First-principles data

Compound & Symmetry & System & Method & Remark & Result \\
\hline
BaAg2O2 & I41/amd & - & DFT-PBEsol & - & volume 18 Å³/atom \\
Mg2Hf2Ti & I4/mmm & Cu substituting for Mg, 1 in 10 & DFT-r2SCAN & - & density of states within about 0.4 eV of the Fermi level 0.753 states/eV per atom \\
MgHgZn4Te6 & P3m1 & - & DFT-HSE06 & - & theoretical widest gap near the Fermi level 1.390 eV; theoretical gap between filled and empty levels 1.390 eV \\
monoclinic Hf$_2$Ti$_4$In$_3$ & C2/m & (100) face, t$_{film}$ = 20.7 Å & HSEsol & - & density of states within about 0.2 eV of the Fermi level 0.548 states/eV per atom \\
Mg3BN3 & P63/mmc & Ru substituting for Mg (4-fold site), 1 in 18 & DFT-r2SCAN & doubtful: the run may have ended in a false, metastable or unconverged electronic or spin state & substitution energy 5.4 eV \\
hexagonal Zr$_4$RuAlC$_2$ & P$\bar{6}$m2 & - & MS1 & doubtful: it includes the strain energy of another functional's geometry & formation energy -0.6 eV/atom \\
tetragonal YTi$_2$Pd$_9$ & P4/mmm & $\mathrm{Cu_{Pd}}$ (site 4 of 4), sublattice concentration 1/18 & DFT-r2SCAN & - & lattice constant a 3.949 Å; lattice constant c 11.87 Å; mean distance from the doped site to its 12 nearest neighbours 2.796 Å; change in volume per atom -0.693 % \\
hexagonal Mg$_3$Y$_3$RhPd$_2$ & P$\bar{6}$2m & (10$\bar{1}$0) face, t$_{film}$ = 6.3 Å & optPBE-vdW & doubtful & density of states within about 0.2 eV of the Fermi level 0.685 states/eV per atom \\
hexagonal HoCd$_2$ & P6/mmm & - & DFT-r2SCAN & doubtful: it includes the strain energy of another functional's geometry & formation energy -0.4 eV/atom \\
tetragonal ScMnGe & I4/mmm & (001) face, t$_{film}$ = 6.7 Å & DFT-PBEsol & - & work function 3.3 eV \\
tetragonal Co$_2$Ni & I4$_1$/amd & (001) face, t$_{film}$ = 20.7 Å & DFT-HSE06 & - & theoretical band gap 0.0 eV \\
CaMg2Y3 & P4/mmm & - & PET-OMAD-S (machine-learned potential) & - & formation energy 0.0 eV/atom \\
monoclinic LaPd & P2$_1$/m & - & BEEF-vdW & - & density of states within about 0.4 eV of the Fermi level 0.840 states/eV per atom \\
monoclinic Tl$_2$SnF$_2$Cl$_4$ & C2/m & $\mathrm{Hg_{Tl}}$, sublattice concentration 1/8 & DFT-PBEsol & - & theoretical widest gap near the Fermi level 1.504 eV; theoretical gap between filled and empty levels 0.152 eV \\
SrPtZn & P-6m2 & (11-20) surface, 8.6 Å film & optB88-vdW & doubtful & density of states within about 0.2 eV of the Fermi level 0.457 states/eV per atom \\
monoclinic La$_2$PdIn$_2$ & C2/m & (010) face, t$_{film}$ = 4.0 Å & DFT-PBEsol & - & work function 3.5 eV \\
Nb4Mn4Ni4Al3Ga & P-43m & - & r²SCAN-L & doubtful: it includes the strain energy of another functional's geometry & formation energy -0.3 eV/atom \\
orthorhombic FeSO$_4$ & Pmn2$_1$ & (100) face, t$_{film}$ = 11.9 Å & HISS & not the ground state & theoretical band gap 5.7 eV \\
Ca2MgSe3 & Immm & (100) surface, 8.1 Å film & DFT-HSE06 & - & ionization potential 5.2 eV \\
orthorhombic Bi$_3$AsS$_6$ & Cmc2$_1$ & $\mathrm{Se_{S}}$ (next to 1 As and 3 Bi), sublattice concentration 1/24 & DFT-PBEsol & - & substitution energy 0.1 eV \\
orthorhombic SrCa$_4$Bi$_2$O$_2$ & Pmm2 & - & DFT-PBEsol & - & formation energy -1.8 eV/atom \\
Ba2Sr7 & P-3m1 & (0001) surface, 12.3 Å film & DFT-r2SCAN & - & mean distance to the nearest neighbour 4.073 Å; distance between the film's outermost nuclei 11.04 Å; shortest distance between two atoms 4.032 Å \\
hexagonal BaCu$_2$Si & P6$_3$/mmc & (10$\bar{1}$0) face, t$_{film}$ = 10.7 Å & DFT-r2SCAN & - & surface energy 1.1 J/m2 \\
tetragonal MgBi$_2$O$_6$ & P4$_2$/mnm & $\mathrm{Ti_{Mg}}$, sublattice concentration 1/4 & DFT-r2SCAN & - & lattice constant a 4.860 Å; lattice constant c 9.875 Å; mean distance from the doped site to its 6 nearest neighbours 1.987 Å; change in volume per atom 1.883 % \\
orthorhombic LaInOSe$_2$ & Aem2 & (110) face, t$_{film}$ = 7.9 Å & PET-OMAD-S+D3(BJ) (machine-learned potential) & - & surface energy 0.8 J/m2 \\
orthorhombic Y$_2$Au$_3$Ga$_4$Al & C222 & $\mathrm{Li_{Ga}}$ (site 3 of 3), sublattice concentration 1/12 & DFT-r2SCAN & - & substitution energy 0.7 eV \\
monoclinic Co$_2$Ge$_3$ & C2/c & - & r²SCAN+rVV10 & - & density of states within about 0.2 eV of the Fermi level 0.386 states/eV per atom \\
hexagonal KZnSb & P$\bar{6}$m2 & (11$\bar{2}$0) face, t$_{film}$ = 4.5 Å & DFT-r2SCAN & - & surface energy 0.5 J/m2 \\
monoclinic SnPt$_2$S$_6$ & C2/m & - & DFT (LDA) & - & electron effective mass 0.57 m_e \\
Th2N2Se & P-3m1 & (11-20) surface, 4.0 Å film & r²SCAN+SOC & - & theoretical band gap 1.8 eV \\
trigonal In$_2$Ga$_4$P$_5$As & P3m1 & - & DFT-PBEsol & - & formation energy -0.3 eV/atom \\
SrGaAlSe4 & P4/nbm & (100) surface, 15.3 Å film & TASK & - & electron affinity 3.4 eV \\